{"formula": "reaction Si2H6* → 2 SiH3* on Si-terminated CoSi2(111) precovered with 0.7 iPr-dad per nm²", "case": "1.49 nm² cell, iPr-dad: 1,4-diisopropyl-1,4-diazabutadiene", "xc": "harmonic transition-state theory on rev-vdW-DF2", "remark": "this method missed its lab check on clean surfaces' barriers", "log10 k_fwd (s⁻¹) at 200 °C": 3.4, "log10 k_fwd (s⁻¹) at 300 °C": 4.8, "log10 k_fwd (s⁻¹) at 400 °C": 5.8, "log10 of the site-normalized backward rate constant in s⁻¹ at unit coverages, 300 °C": -7.7, "base-10 logarithm of the reaction probability per incident gas molecule at 300 °C, if not blocked by the layer": -6.5}
{"formula": "AlH(CH₃)₂(ads) → AlH(CH₃)(ads) + CH₃(ads) on IrAl(110) (Al/Ir termination, Al precoverage 3.9 nm⁻²)", "case": "1.02 nm² cell", "xc": "harmonic transition-state theory on RPBE//rev-vdW-DF2", "remark": "it may split as it lands; the saddle is mainly another motion than the bond's breaking", "log10 k_fwd (s⁻¹) at 200 °C": 4.1, "log10 k_fwd (s⁻¹) at 300 °C": 5.5, "log10 k_fwd (s⁻¹) at 400 °C": 6.5}
{"formula": "reaction Al(CH3CH(CH2)CH3)3* → Al(CH3CH(CH2)CH3)2* + CH3CH(CH2)CH3* on Al/Ni-terminated NiAl(110) precovered with 1.8 dmap per nm²", "case": "1.64 nm² cell, dmap: 1-dimethylamino-2-propoxide", "xc": "harmonic transition-state theory on RPBE//rev-vdW-DF2", "remark": "the layer rearranges into a higher form than its reference, and a lower one may exist; the search may have missed a lower arrangement of the layer; may be too fast, as any rise to the separated fragments isn't counted; the reactant is unbound in this method, so this means little", "log10 k_fwd (s⁻¹) at 200 °C": -13.7, "log10 k_fwd (s⁻¹) at 300 °C": -9.5, "log10 k_fwd (s⁻¹) at 400 °C": -6.6}
{"formula": "reaction Ru(C2H5)Cp(CO)2* + O* → Ru(cyclo[CCHCHCHCH])(C2H5)(CO)2* + OH* on Ru(10-11)", "xc": "harmonic transition-state theory on rev-vdW-DF2", "remark": "this method missed its lab check on barriers", "log10 of the forward reaction rate per site in s⁻¹ at unit coverages and 200 °C": 4.7, "log10 of the forward reaction rate per site in s⁻¹ at unit coverages and 300 °C": 6.3, "log10 of the forward reaction rate per site in s⁻¹ at unit coverages and 400 °C": 7.4}
{"formula": "the reaction SiBr2N(CH3)2* → N(CH3)2* + SiBr2* on Sc/Si-terminated ScSi(010) (axes c < a < b)", "xc": "harmonic transition-state theory on RPBE//rev-vdW-DF2", "remark": "only an estimate, as no saddle converged; further bonds break past the saddle", "log10 k_fwd (s⁻¹) at 200 °C": 7.5, "log10 k_fwd (s⁻¹) at 300 °C": 8.5, "log10 k_fwd (s⁻¹) at 400 °C": 9.2, "log10 of the site-normalized backward rate constant in s⁻¹ at unit coverages, 300 °C": 0.7}
{"formula": "elementary step CH₃CHCHNCH₃* → CH₃CCHNCH₃* + H* on the Al/Cu-terminated θ-CuAl₂(101) surface", "xc": "harmonic transition-state theory on rev-vdW-DF2", "remark": "this method missed its lab check on barriers", "log10 k_fwd (s⁻¹) at 200 °C": 4.3, "log10 k_fwd (s⁻¹) at 300 °C": 5.8, "log10 k_fwd (s⁻¹) at 400 °C": 6.8}
{"formula": "Ir(CH₂CHCH₂)(CO)₃* → Ir(CO)₃* + CH₂CHCH₂* on Ir(111) precovered with 7.4 O atoms/nm²", "case": "1.61 nm² cell", "xc": "harmonic transition-state theory on RPBE//rev-vdW-DF2", "remark": "a ligand is bound by another atom than usual; an adsorbed state may be short-lived; the barrier may be far too high, as the path may not begin at the reactant's lowest pose; a lower path, on which other bonds change too, may exist; may be too fast, as any rise to the separated fragments isn't counted", "log10 k_fwd (s⁻¹) at 200 °C": -9.7, "log10 k_fwd (s⁻¹) at 300 °C": -5.8, "log10 k_fwd (s⁻¹) at 400 °C": -3.2}
{"formula": "SiH₃N(CH₃)₂* → SiH₂N(CH₃)₂* + H* over Si-terminated Mo₃Si(110) in the presence of 3.7 N(CH₃)₂ per nm²", "case": "1.35 nm² cell", "xc": "harmonic transition-state theory on rev-vdW-DF2", "remark": "this method missed its lab check on clean surfaces' barriers; the layer rearranges into a higher form than its reference, and a lower one may exist; the search may have missed a lower arrangement of the layer; may be too fast, as any rise to the separated fragments isn't counted", "log10 k_fwd (s⁻¹) at 200 °C": 11.9, "log10 k_fwd (s⁻¹) at 300 °C": 12.2, "log10 k_fwd (s⁻¹) at 400 °C": 12.4}
{"formula": "surface reaction SiH₃N(CH₃)₂* → SiH₂N(CH₃)₂* + H* over NiSi(111) (Ni/Si termination) at an acac coverage of 1.9 per nm²", "case": "1.54 nm² cell, acac: acetylacetonate", "xc": "harmonic transition-state theory on optB88-vdW//rev-vdW-DF2", "remark": "the same calculation in rev-vdW-DF2 missed its lab check on clean surfaces' barriers; an adsorbed state may be short-lived; the saddle has no imaginary mode on a rigid slab; may be too fast, as any rise to the separated fragments isn't counted", "log10 k_fwd (s⁻¹) at 200 °C": 8.8, "log10 k_fwd (s⁻¹) at 300 °C": 9.4, "log10 k_fwd (s⁻¹) at 400 °C": 9.8}
{"formula": "the reaction CH3CH2OH* → CH3CH2O* + H* on Mo(110) precovered with 2.7 CH2CHCH2 per nm²", "case": "1.12 nm² cell", "xc": "harmonic transition-state theory on rev-vdW-DF2", "remark": "this method missed its lab check on clean surfaces' barriers", "log10 k_fwd (s⁻¹) at 200 °C": 12.3, "log10 k_fwd (s⁻¹) at 300 °C": 12.4, "log10 k_fwd (s⁻¹) at 400 °C": 12.5, "log10 of the site-normalized backward rate constant in s⁻¹ at unit coverages, 300 °C": -1.8}
{"formula": "decomposition of surface-bound HCOOH to surface-bound COOH and H on Rh(111) with 3.0 coadsorbed PF₃ per nm²", "case": "1.01 nm² cell", "xc": "harmonic transition-state theory on r2SCAN+rVV10//rev-vdW-DF2", "remark": "the same calculation in rev-vdW-DF2 missed its lab check on clean surfaces' barriers; the slab's lower magnetic state isn't used", "log10 k_fwd (s⁻¹) at 200 °C": 9.0, "log10 k_fwd (s⁻¹) at 300 °C": 9.7, "log10 k_fwd (s⁻¹) at 400 °C": 10.1, "log10 of the site-normalized backward rate constant in s⁻¹ at unit coverages, 300 °C": 2.9}
{"formula": "reaction Si₂Cl₆* → 2 SiCl₃* on Si-terminated TaSi₂(10-12) precovered with 6.5 CH₃ per nm²", "case": "1.53 nm² cell", "xc": "harmonic transition-state theory on RPBE//rev-vdW-DF2", "remark": "the surface itself rearranges; the barrier may be too low, as DFT didn't follow the whole path; may be too fast, as any rise to the separated fragments isn't counted; the reactant is unbound in this method, so this means little", "log10 k_fwd (s⁻¹) at 200 °C": -10.9, "log10 k_fwd (s⁻¹) at 300 °C": -6.4, "log10 k_fwd (s⁻¹) at 400 °C": -3.3}
{"formula": "dissociation of adsorbed AlH(CH₃)₂ into adsorbed Al(CH₃)₂ and H on the Ta-covered, Al-terminated Al₃Ta(110) surface (17.9 Ta nm⁻²)", "case": "1.4 nm² cell", "xc": "harmonic transition-state theory on rev-vdW-DF2", "remark": "this method missed its lab check on clean surfaces' barriers; it may split as it lands", "log10 k_fwd (s⁻¹) at 200 °C": 11.3, "log10 k_fwd (s⁻¹) at 300 °C": 11.7, "log10 k_fwd (s⁻¹) at 400 °C": 12.0}
{"formula": "dissociation of adsorbed CH₃CHO into adsorbed CH₃CO and H on the Al/Ru-terminated RuAl(110) surface", "xc": "harmonic transition-state theory on optB88-vdW//rev-vdW-DF2", "remark": "the same calculation in rev-vdW-DF2 missed its lab check on barriers", "log10 k_fwd (s⁻¹) at 200 °C": 13.0, "log10 k_fwd (s⁻¹) at 300 °C": 13.0, "log10 k_fwd (s⁻¹) at 400 °C": 12.9, "log10 of the site-normalized backward rate constant in s⁻¹ at unit coverages, 300 °C": 7.1, "log10 of the reactive sticking coefficient at 300 °C": 0.0}
{"formula": "dissociation of adsorbed CH₃CH(CH₃)O into adsorbed CH₃C(CH₃)O and H on the Si/Ti-terminated Ti₅Si₃(0001) surface", "xc": "harmonic transition-state theory on rev-vdW-DF2", "remark": "this method missed its lab check on barriers; the program warned about an electronic state; the barrier may be too low, as DFT didn't follow the whole path", "log10 k_fwd (s⁻¹) at 200 °C": 2.9, "log10 k_fwd (s⁻¹) at 300 °C": 4.5, "log10 k_fwd (s⁻¹) at 400 °C": 5.7, "log10 of the site-normalized backward rate constant in s⁻¹ at unit coverages, 300 °C": -0.7}
{"formula": "adsorbed Mo(CO)₃ splitting into adsorbed Mo(CO)₂ and CO on tetragonal MoSi₂(110) with Mo/Si termination", "xc": "harmonic transition-state theory on r2SCAN+rVV10//rev-vdW-DF2", "remark": "the same calculation in rev-vdW-DF2 missed its lab check on barriers; no saddle, and the path may rise further", "log10 k_fwd (s⁻¹) at 200 °C": 6.8, "log10 k_fwd (s⁻¹) at 300 °C": 8.1, "log10 k_fwd (s⁻¹) at 400 °C": 9.0, "log10 of the site-normalized backward rate constant in s⁻¹ at unit coverages, 300 °C": 3.0}
{"formula": "reaction Ti(CH3)2(Cp)* → Ti(CH3)2* + (Cp)* on N/Ti-terminated TiN(100)", "xc": "harmonic transition-state theory on RPBE//rev-vdW-DF2", "remark": "the saddle has no imaginary mode on a rigid slab", "log10 k_fwd (s⁻¹) at 200 °C": -4.5, "log10 k_fwd (s⁻¹) at 300 °C": -1.3, "log10 k_fwd (s⁻¹) at 400 °C": 1.1, "log10 of the site-normalized backward rate constant in s⁻¹ at unit coverages, 300 °C": 8.4}
{"formula": "elementary step Hf(NH₂)Br₂* → HfBr₂* + NH₂* on HfN(100) with mixed Hf/N termination", "xc": "harmonic transition-state theory on r2SCAN+rVV10//rev-vdW-DF2", "remark": "the same calculation in rev-vdW-DF2 missed its lab check on barriers", "log10 k_fwd (s⁻¹) at 200 °C": 1.3, "log10 k_fwd (s⁻¹) at 300 °C": 3.3, "log10 k_fwd (s⁻¹) at 400 °C": 4.8, "log10 of the site-normalized backward rate constant in s⁻¹ at unit coverages, 300 °C": 8.4}
{"formula": "the reaction (CH3)2NNH2* → N(CH3)2* + NH2* on Pt(111)", "xc": "harmonic transition-state theory on r2SCAN+rVV10//rev-vdW-DF2", "remark": "the same calculation in rev-vdW-DF2 missed its lab check on barriers; no saddle was found on the path", "log10 k_fwd (s⁻¹) at 200 °C": 8.9, "log10 k_fwd (s⁻¹) at 300 °C": 10.0, "log10 k_fwd (s⁻¹) at 400 °C": 10.7, "log10 of the site-normalized backward rate constant in s⁻¹ at unit coverages, 300 °C": 5.4, "log10 of the reactive sticking coefficient at 300 °C": 0.0}
{"formula": "reaction SiHCl3* → SiCl3* + H* on Si-terminated MnP-type RhSi(011) (axes b < a < c) precovered with 3.8 PF3 per nm²", "case": "1.58 nm² cell", "xc": "harmonic transition-state theory on r2SCAN+rVV10//rev-vdW-DF2", "remark": "the same calculation in rev-vdW-DF2 missed its lab check on clean surfaces' barriers; may be too fast, as any rise to the separated fragments isn't counted", "log10 k_fwd (s⁻¹) at 200 °C": 9.4, "log10 k_fwd (s⁻¹) at 300 °C": 9.7, "log10 k_fwd (s⁻¹) at 400 °C": 10.0, "base-10 logarithm of the reaction probability per incident gas molecule at 300 °C, if not blocked by the layer": -2.7}
{"formula": "dissociation of adsorbed C₂H₅ into adsorbed C₂H₄ and H on Si/Ti-terminated C54 TiSi₂(131) (a < b < c setting)", "xc": "harmonic transition-state theory on optB88-vdW//rev-vdW-DF2", "remark": "the same calculation in rev-vdW-DF2 missed its lab check on barriers", "log10 k_fwd (s⁻¹) at 200 °C": 8.0, "log10 k_fwd (s⁻¹) at 300 °C": 8.9, "log10 k_fwd (s⁻¹) at 400 °C": 9.7, "log10 of the site-normalized backward rate constant in s⁻¹ at unit coverages, 300 °C": 10.0}
{"formula": "decomposition of surface-bound CH₂NC to surface-bound CH₂ and CN on silicon-terminated Mo₅Si₃(110)", "xc": "harmonic transition-state theory on rev-vdW-DF2", "remark": "this method missed its lab check on barriers", "log10 k_fwd (s⁻¹) at 200 °C": 0.2, "log10 k_fwd (s⁻¹) at 300 °C": 2.3, "log10 k_fwd (s⁻¹) at 400 °C": 3.8, "log10 of the site-normalized backward rate constant in s⁻¹ at unit coverages, 300 °C": -1.4}
{"formula": "the reaction Al(CH3)2Cl* → Al(CH3)Cl* + CH3* on Al/Rh-terminated RhAl(110) precovered with 5.9 Cl per nm²", "case": "1.01 nm² cell", "xc": "harmonic transition-state theory on optB88-vdW//rev-vdW-DF2", "remark": "the same calculation in rev-vdW-DF2 missed its lab check on clean surfaces' barriers; the layer rearranges into a higher form than its reference, and a lower one may exist; an adsorbed state may be short-lived; the barrier may be too high, as the path starts above the reactants' lowest state; may be too fast, as any rise to the separated fragments isn't counted", "log10 k_fwd (s⁻¹) at 200 °C": 10.1, "log10 k_fwd (s⁻¹) at 300 °C": 10.7, "log10 k_fwd (s⁻¹) at 400 °C": 11.2}
{"formula": "SiH₃Cl* decomposition to SiH₃* + Cl* over Co/Si-terminated CoSi(100) with 13.7 atoms/nm² of predeposited silicon", "case": "1.17 nm² cell", "xc": "harmonic transition-state theory on rev-vdW-DF2", "remark": "this method missed its lab check on clean surfaces' barriers", "log10 k_fwd (s⁻¹) at 200 °C": 5.0, "log10 k_fwd (s⁻¹) at 300 °C": 6.1, "log10 k_fwd (s⁻¹) at 400 °C": 6.9, "log10 of the site-normalized backward rate constant in s⁻¹ at unit coverages, 300 °C": -3.2, "log10 of the reactive sticking coefficient at 300 °C": -6.0}
{"formula": "the reaction CH2CCH* → CH2CC* + H* on Al-terminated Ni2Al3(10-11)", "xc": "harmonic transition-state theory on optB88-vdW//rev-vdW-DF2", "remark": "the same calculation in rev-vdW-DF2 missed its lab check on barriers", "log10 k_fwd (s⁻¹) at 200 °C": -1.6, "log10 k_fwd (s⁻¹) at 300 °C": 1.1, "log10 k_fwd (s⁻¹) at 400 °C": 3.0, "log10 of the site-normalized backward rate constant in s⁻¹ at unit coverages, 300 °C": 3.7}
{"formula": "dissociation of adsorbed SiH₂I₂ into SiHI₂* and H* on Ni-terminated δ-Ni₂Si(100) (lattice parameters b < a < c) bearing 5.7 Cl atoms per nm²", "case": "1.05 nm² cell", "xc": "harmonic transition-state theory on optB88-vdW//rev-vdW-DF2", "remark": "the same calculation in rev-vdW-DF2 missed its lab check on clean surfaces' barriers; an adsorbed state may be short-lived; it may split as it lands", "log10 k_fwd (s⁻¹) at 200 °C": 9.8, "log10 k_fwd (s⁻¹) at 300 °C": 10.3, "log10 k_fwd (s⁻¹) at 400 °C": 10.6}
{"formula": "surface reaction Nb(CH₃)₃Cl₂(ad) → Nb(CH₃)₂Cl₂(ad) + CH₃(ad) on Si-terminated NbSi₂(10-12) after deposition of 13.7 Si atoms/nm²", "case": "1.53 nm² cell", "xc": "harmonic transition-state theory on rev-vdW-DF2", "remark": "this method missed its lab check on clean surfaces' barriers; an adsorbed state may be short-lived; a ligand has nearly left the adsorbed molecule; the layer has a lower arrangement that the search missed; the barrier may be too high, as the path starts above the reactants' lowest state; may be too fast, as any rise to the separated fragments isn't counted", "log10 k_fwd (s⁻¹) at 200 °C": 4.2, "log10 k_fwd (s⁻¹) at 300 °C": 5.5, "log10 k_fwd (s⁻¹) at 400 °C": 6.4}
{"formula": "elementary step C₂H₅* → C₂H₄* + H* on the Al/Cu-terminated η2-CuAl(001) surface, with cell axes ordered b < c < a", "xc": "harmonic transition-state theory on optB88-vdW//rev-vdW-DF2", "remark": "the same calculation in rev-vdW-DF2 missed its lab check on barriers", "log10 k_fwd (s⁻¹) at 200 °C": -0.8, "log10 k_fwd (s⁻¹) at 300 °C": 1.4, "log10 k_fwd (s⁻¹) at 400 °C": 3.0, "log10 of the site-normalized backward rate constant in s⁻¹ at unit coverages, 300 °C": 1.6}
{"formula": "SiCl₄* → SiCl₃* + Cl* on CsCl-type RuSi(110), Ru/Si termination, 6.2 CO per nm² precoverage", "case": "0.97 nm² cell", "xc": "harmonic transition-state theory on RPBE//rev-vdW-DF2", "remark": "may be too fast, as any rise to the separated fragments isn't counted; DFT didn't follow the whole path; the reactant is unbound in this method, so this means little", "log10 k_fwd (s⁻¹) at 200 °C": -8.6, "log10 k_fwd (s⁻¹) at 300 °C": -5.1, "log10 k_fwd (s⁻¹) at 400 °C": -2.5}